PBEsol + non-self-consistent spin-orbit coupling on rescaled r2SCAN geometries predicts that an unsupported Ø 1.28 nm nanowire with [110] axial orientation, made of HfAl3 [I4/mmm, No. 139] (D022 structure, 42 atoms per repeat, as Al31Hf11) has a density of states at the Fermi level of 0.580 states/(eV atom).

PBEsol on rescaled r2SCAN geometries predicts that cleavage fracture on a (111) plane decorated with Ag_Cu substitutional defects in Cu [Fm-3m, No. 225] (18.09 Ag per nm² or 1 per primitive cell of the plane, neutral cell, cut between atomic planes 2.06 Å apart) (remark: not checked against measurements) has a relaxed work of separation (both faces together) of 2.31 J/m².

DD-RSH-CAM gives Ta_Al in AlGa7As8 [F-43m, No. 216] (an ordered alloy) a zero phonon line (electron capture at charge +1) of 1.08 eV, a relaxation energy (electron capture at charge +1) of 0.09 eV, an emission peak if radiative (electron capture at charge +1) of 1.00 eV and an emission width at 300 K (electron capture at charge +1) of 0.16 eV.

RPBE predicts that Au at the Mo(110)/TiN(111) coincidence interface with N-terminated TiN (one solute atom per 0.98 nm², matched at 14:13 surface cells, rotated by 0.8°, TiN strained by 0.2% and -2.7%) (remark: the same calculation in r2SCAN missed its lab check; an idealized interface, with no sites tried inside the TiN; the fracture surfaces are metastable) has a Rice-Wang change in the work of separation per solute atom (negative if embrittling) (solute on the TiN fracture surface) of 0.61 eV.

r2SCAN+rVV10 predicts that tetragonal (P4mm) PbZr0.5Ti0.5O3(001) sandwiched between short-circuited Rh(001) electrodes (17 cation planes thick, ending in PbO, ordered alloy, fcc Rh strained to fit the film, single domain) (remark: not checked against measurements) has a mean out-of-plane polar cation-anion offset in the bulk of 0.42 Å.

PBEsol on HSE06 geometries gives the Va_Mg–Sc_Mg center in B1 MgO (charge +1, spin 1, about C2v symmetry, nucleus: O with 6 Mg at 2.06 to 2.13 Å, 2.94 Å from the atom with the most spin, mean of 2 alike) (remark: HSE06, which gave the structure, may spread the hole too far) an isotropic ¹⁷O hyperfine coupling a of -0.35 MHz, an axial ¹⁷O hyperfine coupling b (A∥ = a + 2b) of -2.78 MHz, a quadrupole coupling eQVzz/h of ¹⁷O of -0.54 MHz and a net spin on the atom (in its Voronoi cell) of 0.036 electrons.

RPBE on rescaled r2SCAN geometries gives Ar at a vacancy trap on the Al sublattice of Al3Ru2 [I4/mmm, No. 139] (the lowest of the inequivalent Al sites) (remark: not checked against measurements; the small cell strains the interstitial, raising its energy) a log10 of the vacancies per host atom needed to trap half of the Ar (100 °C) of -71.3, a log10 of the vacancies per host atom needed to trap half of the Ar (400 °C) of -39.9 and a log10 of the vacancies per host atom needed to trap half of the Ar (800 °C) of -25.3.

LAK on r2SCAN geometries predicts that a Zn atom (bonded to 4 O; 3.78 Å from the defect) at an O vacancy holding one H (charge +1; as H on metal; the missing O was bonded to 3 In; nearest metals In at 1.7 Å, In at 2.0 Å, In at 3.3 Å, Zn at 3.5 Å and In at 3.6 Å) in amorphous In-Zn oxide (In:Zn = 2:1) (remark: such values missed their lab check; a learned potential made the glass; includes a lasting rearrangement of the glass) has a quadrupole coupling C_Q of ⁶⁷Zn of 17.3 MHz.

DD-PBE0 on HSE06 geometries gives Hg_Al in sapphire (Al2O3) (charge +2, spin 1/2, about C1 symmetry, nucleus: O with 3 Al at 1.89 to 2.02 Å and 1 Hg at 2.00 Å, 2.82 Å from the atom with the most spin) an isotropic ¹⁷O hyperfine coupling a of -6.43 MHz, an axial ¹⁷O hyperfine coupling b (A∥ = a + 2b) of -7.58 MHz, a quadrupole coupling eQVzz/h of ¹⁷O of -10.7 MHz and a net spin on the atom (in its Voronoi cell) of 0.036 electrons.

r2SCAN meta-GGA gives the N_O–Hf_La center in hexagonal La2O3 [P-3m1, No. 164] (in its lowest form at each charge) (remark: not checked against measurements) a lowest principal value of the elastic dipole (positive if it expands the crystal) (charge 0) of -4.8 eV, a middle principal value of the elastic dipole (positive if it expands the crystal) (charge 0) of -4.8 eV and a highest principal value of the elastic dipole (positive if it expands the crystal) (charge 0) of -0.5 eV.

DFT (PBEsol) gives migration of the Ge interstitial in ZrSiO4 [I4_1/amd, No. 141] (path: the lowest for long-range travel along one line, charge 0) (remark: not checked against measurements) a migration barrier of 0.26 eV.

rev-vdW-DF2 predicts that NH2 on (111)-oriented rhodium with a preadsorbed MeCp density of 1.9 × 10¹⁴ cm⁻² (1.57 nm² cell) has a shortest bond from adsorbate N to surface Rh of 2.07 Å and a N-H bond length within the adsorbate of 1.02 Å.

ωB97M-V/SMD//B3LYP-D4 gives the aqueous-phase TS1 for cleavage of the Hf-O bond of the HfO2 cluster model HfF3-OHf(OH)3 by H2O2, with the O-O bond of H2O2 conserved (3 further explicit waters, etchant at 1 mol/L, a path on which the metal first binds the new group; at this point: Hf-O forms) a Hf-O Wiberg bond order (bond to the leaving group) of 0.49, an intrinsic atomic orbital charge on the central Hf of 1.96 e, an intrinsic atomic orbital charge on the leaving O of -0.82 e and a Hf-O Wiberg bond order (forming bond) of 0.03.

r2SCAN meta-GGA predicts that an O atom (bonded to 1 Ga and 3 Zn; 3.60 Å from the defect) at interstitial H (charge -1; as a hydroxyl; nearest metals Zn at 2.4 Å, Zn at 2.5 Å, Zn at 2.5 Å, Ga at 2.5 Å and Zn at 2.9 Å) in amorphous In-Ga-Zn-O (In:Ga:Zn = 1:1:2) (remark: not checked against measurements; a learned potential made the glass; it may ionize in a larger cell; metals trap two of the electrons, and in HSE06 such forms are almost never as stable as charge +1; without the cell's charged background, about 0.2 eV higher per unit of positive charge; with the core hole its sign may differ) has an initial-state O 1s binding-energy shift (relative to its element's mean in the defect-free film) of 0.34 eV and an initial-state O 1s binding-energy shift (relative to the same atom without the defect) of 0.05 eV.

harmonic transition-state theory on r2SCAN+rVV10//rev-vdW-DF2 predicts that the reaction Al(hfac)I2* → AlI2* + hfac* on Al/Cu-terminated θ-CuAl2(101) (hfac: hexafluoroacetylacetonate) (remark: the same calculation in rev-vdW-DF2 missed its lab check on barriers; the surface itself rearranges; DFT didn't follow the whole path) has a log10 of the backward rate constant in s⁻¹ (300 °C, per site at unit coverages) of 9.3.

collision-limit rate theory on PW6B95-D3(BJ)//ωB97X-D3(BJ) predicts that the bimolecular gas-phase exchange ZrH3Cl + SiH4 → ZrH4 + SiH3Cl (remark: not checked against measurements; no saddle was found, and the real rate may be far lower) has a log10 of an upper bound on the rate constant in cm³ molecule⁻¹ s⁻¹ (100 °C, high-pressure limit) of -29.0, a log10 of an upper bound on the rate constant in cm³ molecule⁻¹ s⁻¹ (200 °C, high-pressure limit) of -24.9, a log10 of an upper bound on the rate constant in cm³ molecule⁻¹ s⁻¹ (300 °C, high-pressure limit) of -22.1 and a log10 of an upper bound on the rate constant in cm³ molecule⁻¹ s⁻¹ (400 °C, high-pressure limit) of -20.2.

r2SCAN meta-GGA predicts that Mn at the Ru(0001)/N-terminated wurtzite AlN(000-1) coincidence interface (one solute atom per 0.76 nm², matched at 4:3 surface cells, rotated by 30°, AlN strained by 0.5% and 0.5%) (remark: not checked against measurements; an idealized interface, with no sites tried inside the AlN) has a free-surface segregation energy from a substitutional site in bulk Ru (negative if bound) (solute on the Ru fracture surface) of -0.70 eV.

optB88-vdW//rev-vdW-DF2 predicts that the reaction HfCpNCl* → HfCpCl* + N* on Hf/N-terminated HfN(100) (remark: this method puts whole depositions too far uphill) has a reaction energy (each species adsorbed separately) of 2.06 eV.

rev-vdW-DF2//r2SCAN+rVV10 gives the ligand transfer F* + B(CH3)3 → CH3* + BF(CH3)2, which hands CH3 to a top Zr atom (originally bonded to 6 F) on β-ZrF4 (100) facet (1.54 nm² cell) (remark: not checked against measurements) an adsorption energy before reaction (negative if bound) of -0.22 eV, a reaction energy (from the separated reactants to the separated products) of 0.82 eV, a reaction energy (from the separated reactants to the adsorbed products, before desorption) of 0.17 eV and a desorption energy of the gaseous product of 0.65 eV.

HSE06 hybrid DFT predicts that the F_O–F_O center in rutile TiO2 (charge +1, spin 1/2, about C1 symmetry, nucleus: O with 3 Ti at 1.86 to 2.02 Å, 2.02 Å from the atom with the most spin) (remark: this charge is never the stable one) has an isotropic ¹⁷O hyperfine coupling a of 6.20 MHz, an axial ¹⁷O hyperfine coupling b (A∥ = a + 2b) of -2.70 MHz, a net spin on the atom (in its Voronoi cell) of 0.015 electrons, a net s spin on the atom (in its PAW sphere) of -0.001 electrons and a net p spin on the atom (in its PAW sphere) of -0.008 electrons.

PBEsol on r2SCAN geometries predicts that Be_Ti in TiRu [Pm-3m, No. 221] (remark: not checked against measurements; may not be converged with the cell's size) has a solution energy (against bulk Be and bulk Ti) of 0.89 eV.

HSE06 ΔSCF on r2SCAN geometries gives an In atom (neighbours O at 2.04, 2.10, 2.10 and 2.23 Å; H at 1.89 Å; nearest metal In at 3.14 Å; 1.89 Å from the defect) at an O vacancy holding one H (charge +1; as H on metal; the missing O was bonded to 4 In; nearest metals In at 2.0 Å, In at 2.2 Å, In at 2.2 Å, In at 2.3 Å and Ga at 3.3 Å) in amorphous In-Ga-Zn oxide (In:Ga:Zn = 3:2:1) (remark: not checked against measurements; a learned potential made the glass; without the cell's charged background, about 0.2 eV higher per unit of positive charge) a core-level In 3d binding-energy shift (relative to its element's mean in the defect-free film) of 0.19 eV.

rev-vdW-DF2 predicts that the reaction Ir(hfac)(CO)2(g) + 3/2 HCHO(g) → Ir(s) + 2 CF3CHO(g) + 1/2 C2H4(g) + 7/2 CO(g) (hfac: hexafluoroacetylacetonate) (remark: this method missed its lab check, putting depositions too far uphill) has an electronic reaction energy of 2.73 eV, a reaction free energy with each gas at 1 bar (200 °C) of -0.32 eV, a reaction free energy with each gas at 1 bar (300 °C) of -0.90 eV and a reaction free energy with each gas at 1 bar (400 °C) of -1.48 eV.

r2SCAN+rVV10 on r2SCAN geometries gives one impact of a neutral 5 eV Cl atom on bare Mo(110) (incident along the normal, on a line that passes 0.87 Å from Mo at the top and 0.84 Å from Mo 2.1 Å below the top, slab at 0 K) (remark: not checked against measurements; one trajectory, not a mean) a lasting energy change (of the relaxed slab holding the Cl and whatever left it, at rest, over the untouched slab and the free projectile) of -4.51 eV.